DFT results

La₂PtAl₃ (R3̄m, No. 166), neutral nitrogen interstitial defect, cell size N_atoms = 24 / r2SCAN+SOC / DOS near E_F (about ±0.4 eV): 0.504 states/eV per atom